Calculated properties

- Ag5Pd [P-62m]: DFT (r2SCAN) ΔE_f -0.04 eV per atom
- ordered Zr0.5Ti0.5NiGe2 [P4mm]: DFT (LDA) (remark: doubtful: it includes the strain energy of another functional's geometry) ΔE_f -0.60 eV per atom
- BeCu4S4Te [R3m]: PET-OMAD-S (machine-learned potential) ΔE_f -0.32 eV per atom
- NbWRuC [P-6m2]: SevenNet-l3i5 (machine-learned potential) ΔE_f -0.09 eV per atom
- LaNiRuSi2 [I-4m2]: MACE-MPA-0 (machine-learned potential) ΔE_f -0.82 eV per atom
- TiNbCo10 [C2/m]: r²SCAN+rVV10 (remark: doubtful: it includes the strain energy of another functional's geometry) ΔE_f -0.06 eV per atom
- ordered Mg0.25Hg0.75Te [P-43m]: DFT (r2SCAN) ΔE_f -0.40 eV per atom
- V3Au2 [I4/mmm]: RPA@r²SCAN ΔE_f -0.09 eV per atom
- KAgH2F4 [I422]: vdW-DF2 ΔE_f -2.01 eV per atom
- ordered ZnSe0.6Te0.4 [Imm2]: WC (remark: doubtful: it includes the strain energy of another functional's geometry) ΔE_f -0.55 eV per atom
- CsAuSe2O8 [P-1]: MACE-MPA-0+D3(BJ) (machine-learned potential) ΔE_f -0.91 eV per atom
- Sc4ZrCu [P4/mmm]: DFT-PBEsol ΔE_f -0.07 eV per atom
- WAgGa [P4/nmm]: AM05 (remark: doubtful: it includes the strain energy of another functional's geometry) ΔE_f 0.07 eV per atom
- Pb4GeCSn2 [R3m]: PET-OMAD-S (machine-learned potential) ΔE_f 0.60 eV per atom
- ordered In0.4Al0.6P0.8Sb0.2 [R3m]: DFT-PBEsol ΔE_f -0.29 eV per atom
- Ba4MgS5 [R-3m]: r²SCAN+D3(BJ) (remark: doubtful: it includes the strain energy of another functional's geometry) ΔE_f -2.27 eV per atom
- ordered Ba0.5Ca0.5Ag2S2 [C2/m]: DFT-PBEsol ΔE_f -0.89 eV per atom
- VRu3B [Pm-3m]: DFT (LDA) ΔE_f 0.00 eV per atom
- Sc2MnFeAu8 [I4/mmm]: hybrid DFT (HSE06) ΔE_f -0.51 eV per atom
- ordered GaP0.2Sb0.8 [Cm]: hybrid DFT (HSE06) (remark: doubtful: it includes the strain energy of another functional's geometry) ΔE_f -0.27 eV per atom
- Hf2RuRh [P4/mmm]: MS-PBEl (remark: doubtful: it includes the strain energy of another functional's geometry) ΔE_f -0.86 eV per atom
- CaLaZn [I4mm]: hybrid DFT (HSE06) ΔE_f -0.17 eV per atom
- Hf2CrN [R-3m]: r²SCAN-L (remark: doubtful: it includes the strain energy of another functional's geometry) ΔE_f -0.72 eV per atom
- BaPdO3 [P63mc]: DFT-PBEsol ΔE_f -1.60 eV per atom